Computed values

According to r²SCAN, YPdF5 (P-1) has a G-modulus of 17.9 GPa, a Young's modulus of 43.7 GPa, a Poisson ratio of 0.22, a density of 4.19 g/cm^3, an inverse volume compressibility of 18.8 GPa and a universal anisotropy of 9.1.
According to r2SCAN+U shifted to the HSE06 gap, Ti2VO5 (C2/c) has a calculated absorption onset relative to the band gap of 0.11 eV, a direct-transition absorption onset at α = 10 × 10⁴ cm⁻¹ of 1.44 eV, an α_dir(589 nm) of 29 per μm and a photovoltaic efficiency limit of a 0.5 μm film from direct optical transitions of 29.0 %.